Calculated properties

r2SCAN meta-GGA gives a silicon dangling bond (three carbon neighbors) with added oxygen near the interface between SiO2 and the polar faces of 4H-SiC (model 3) (4H-SiC(0001) Si-face/SiO2, interface no. 1, 0.7 Å on the semiconductor side) (remark: one site in one model; the site was built around H, so may be tight; a lower structure may be missing; not checked against measurements) an O binding energy at fixed charge state q = 0 (free-atom reference, positive = bound) of 5.02 eV, an O binding energy at fixed charge state q = -1 (free-atom reference, positive = bound) of 7.09 eV, an energy required to remove the bound O as a free atom when the Fermi level lies at the 4H-SiC valence band maximum (VBM) of 3.95 eV, an O removal energy referenced to the free atom at EF = (Ec + Ev)/2 of 4H-SiC (positive if bound) of 5.95 eV and a BE w.r.t. free O atom (positive = bound, EF at 4H-SiC CB edge) of 7.09 eV.